Within r2SCAN, CsRh₃O₆ in C2/m is found to have a mass density of 6.53 g cm⁻³, a formation energy with respect to competing phases of 24 meV atom⁻¹, a crystal binding energy relative to isolated atoms of 4.51 eV per atom and a D(EF) of 0.20 per eV per atom.
Within r2SCAN, LaNi2Al3 in Cmcm is found to have a mass density of 5.54 g cm⁻³, a formation energy with respect to competing phases of -22 meV atom⁻¹, a crystal binding energy relative to isolated atoms of 4.66 eV per atom and a D(EF) of 0.42 per eV per atom.